First-principles data

compound & symmetry & case & method & result \\
\hline
O5 Sc2 Zn2 & No. 164 & (10-10)-oriented surface, film 8.3 angstroms in thickness & HSE & theoretical E_g (direct) 3.463 eV \\
Cu1 Pt8 & No. 139 & - & SevenNet-l3i5 (machine-learned potential) & formation enthalpy -0.04 eV atom⁻¹ \\
Au14 In1 Pd1 & No. 38 & neutral H_i defect, pure-element reservoirs, 32-atom supercell & GGA-PBEsol & defect formation enthalpy ΔH_f 0.47 eV \\
BaSn2F5I & Pmma & neutral Ba vacancy, 36-atom cell, from the pure elements & r²SCAN & defect formation enthalpy ΔH_f 9.31 eV \\